DFT results

Na2GeBr4 (Pbam) by r²SCAN+rVV10 => density-of-states mass of conduction electrons 1.2 mₑ, N_c at 300 K 3.4e+19 cm⁻³, splitting between the lowest and second-lowest conduction bands 0.00 eV, valence-band hole effective mass 1.6 mₑ, hole DOS mass m_dh 5.1 mₑ, effective DOS N_v (T = 300 K) 2.9e+20 cm⁻³
RbHo(SeO4)2 (P-3) by r2SCAN => density-of-states mass of conduction electrons 0.60 mₑ, N_c at 300 K 1.2e+19 cm⁻³, splitting between the lowest and second-lowest conduction bands 1.22 eV, valence-band hole effective mass 10 mₑ, hole DOS mass m_dh 18 mₑ, effective DOS N_v (T = 300 K) 2e+21 cm⁻³
C23H45N3O3 (P1) by r²SCAN+rVV10 => density-of-states mass of conduction electrons 2.7 mₑ, N_c at 300 K 1.1e+20 cm⁻³, splitting between the lowest and second-lowest conduction bands 0.01 eV, valence-band hole effective mass 4.2 mₑ, hole DOS mass m_dh 3.4 mₑ, effective DOS N_v (T = 300 K) 1.6e+20 cm⁻³
C17H18O4S (P21) by r²SCAN+rVV10 => density-of-states mass of conduction electrons 11 mₑ, N_c at 300 K 8.9e+20 cm⁻³, splitting between the lowest and second-lowest conduction bands 0.00 eV, valence-band hole effective mass 16 mₑ, hole DOS mass m_dh 13 mₑ, effective DOS N_v (T = 300 K) 1.1e+21 cm⁻³